* AlBiO₃ (#12), +1% (001) biaxial strain: MS1 computed band gap 2.59 eV
* Pb₃Sn₃Se₂Te₄ (#12): DFT (r2SCAN) lattice constant a 19.62 Å, lattice constant b 4.470 Å, lattice constant c 9.010 Å, density 7.130 g/cm³, mean distance to the nearest neighbour 3.083 Å, β of the conventional cell 103.9 °